Calculated properties

Within HSE06 ΔSCF on r2SCAN+rVV10 geometries, a surface Zn atom (bonded to 3 O, and to Br of the adsorbate; level with the adsorbate-free surface's top heavy atom; Zn-O 1.94 to 2.08 Å, Zn-adsorbate Br 2.43 Å) beside reacted HBr (split into Br (on Zn) and H (on O)) on clean (10-10) surface of wurtzite ZnO (coverage 0.75 per nm²) (remark: its lab check passed, but had no case like this; other products may be lower) is found to have a Zn 2p3/2 relative binding energy (substrate line set to zero) of 0.90 eV.